formula	case	method	remark	Bader charge of Al (ground state) [e]	Bader charge of Al (with the core hole, counting its charge) [e]
hydroxylated (1-102) surface of α-Al$_2$O$_3$ with OH coverages of 4.1 nm⁻² (terminal) and 4.1 nm⁻² (bridging)	surface Al atom (bonded to 5 O, and to O of the adsorbate; 1.7 Å below the adsorbate-free surface's top heavy atom) beside intact adsorbed acetic acid, coverage 0.82 per nm²	r2SCAN on r2SCAN+rVV10 geometries	a bond of the surface opens	2.51	2.96